Computed values

compound & symmetry & functional & mean atomic volume [Å3/atom] \\
\hline
YAgSn & P6$_{3}$mc & r2SCAN meta-GGA & 23.8 \\
ordered Hf$_{0.25}$Zr$_{0.75}$S$_{2}$ & R$\bar{3}$m & rev-vdW-DF2 & 22.9 \\
Hg2Zn4S2TeSe3 & Cm & Stillinger-Weber (force field) & 24.4 \\
HfZr$_{4}$PtS$_{12}$ & C2/m & PET-OMat-S+D3(BJ) (machine-learned potential) & 21.3 \\